Simulation summary

r2SCAN+U gives F5NaOPuRb2 (I4mm) a magnetic moment on the plutonium atom of 3.28 Bohr magnetons and a magnetic moment on the oxygen atom of -0.11 Bohr magnetons.
r2SCAN+U predicts that Ba2CuMgCr2F14 (C2/c) has a magnetic moment on the copper atom of -0.80 Bohr magnetons and a magnetic moment on the chromium atom of 2.39 Bohr magnetons.
DFT (r2SCAN) predicts that Mg2Na3NpO6 (C2/m) has a magnetic moment on the neptunium atom of 1.83 Bohr magnetons.
DFT (r2SCAN) gives BiFe3Y3 (P63/m) a magnetic moment on the yttrium atom of -0.21 Bohr magnetons, a magnetic moment on the iron atom of 2.66 Bohr magnetons and a magnetic moment on the bismuth atom of 0.05 Bohr magnetons.
DFT (r2SCAN) gives AlFe2Ir (F-43m) a magnetic moment on the iridium atom of 0.40 Bohr magnetons and a magnetic moment on the aluminum atom of -0.07 Bohr magnetons.
r2SCAN+U gives F6KRb2U (P21/c) a magnetic moment on the uranium atom of 2.48 Bohr magnetons.
r2SCAN+rVV10 gives Cs3S6Sc2U (C2/m) a magnetic moment on the scandium atom of 0.07 Bohr magnetons and a magnetic moment on the uranium atom of 2.45 Bohr magnetons.
DFT (r2SCAN) gives NiPd9Pt2 (P4/mmm) a magnetic moment on the nickel atom of 1.15 Bohr magnetons and a magnetic moment on the platinum atom of 0.39 Bohr magnetons.
DFT (r2SCAN) predicts that Nb3S6Ti (P6322) has a magnetic moment on the titanium atom of 0.78 Bohr magnetons.
r2SCAN+U predicts that Fe4La5NiO15 (C2/m) has a magnetic moment on the nickel atom of 1.43 Bohr magnetons.
r2SCAN+rVV10 predicts that C20H14CuO10 (P-1) has a magnetic moment on the copper atom of 0.72 Bohr magnetons.
DFT (r2SCAN) predicts that CuMnS3Tl (P21/m) has a magnetic moment on the copper atom of -0.05 Bohr magnetons and a magnetic moment on the manganese atom of 3.32 Bohr magnetons.
DFT (r2SCAN) predicts that Cr3V (Fm-3m) has a magnetic moment on the vanadium atom of -1.41 Bohr magnetons.
DFT (r2SCAN) gives LaScSi (P4/nmm) a magnetic moment on the lanthanum atom of 0.34 Bohr magnetons, a magnetic moment on the scandium atom of 0.45 Bohr magnetons and a magnetic moment on the silicon atom of -0.04 Bohr magnetons.
r2SCAN+rVV10 gives PuI2Cl (Immm) a magnetic moment on the plutonium atom of 4.75 Bohr magnetons and a magnetic moment on the iodine atom of -0.05 Bohr magnetons.
DFT (r2SCAN) predicts that Al3Nb12Ni (Pmmm) has a magnetic moment on the nickel atom of 0.14 Bohr magnetons.
r2SCAN+U predicts that MgFeVO4 (P41) has a magnetic moment on the iron atom of 3.97 Bohr magnetons and a magnetic moment on the vanadium atom of -1.48 Bohr magnetons.
r2SCAN+U predicts that CoTi3Sn2(PO4)6 (P1) has a magnetic moment on the cobalt atom of 2.61 Bohr magnetons.
r2SCAN+rVV10 gives Ba8IrRh2 (C2/m) a magnetic moment on the iridium atom of 0.08 Bohr magnetons.
r2SCAN+rVV10 gives HgAuUTe3 (Cmcm) a magnetic moment on the gold atom of -0.04 Bohr magnetons and a magnetic moment on the uranium atom of 2.18 Bohr magnetons.
r2SCAN+U+rVV10 gives Cl6CsMgV (C2) a magnetic moment on the vanadium atom of 1.75 Bohr magnetons.
DFT (r2SCAN) predicts that EuAl2S4 (Cccm) has a magnetic moment on the europium atom of 6.90 Bohr magnetons.
r2SCAN+U+rVV10 gives Cl6MnNiRb2 (R-3m) a magnetic moment on the manganese atom of 4.42 Bohr magnetons.
r2SCAN+U predicts that Cd2FeNpO6 (P-1) has a magnetic moment on the iron atom of 3.38 Bohr magnetons and a magnetic moment on the neptunium atom of 1.21 Bohr magnetons.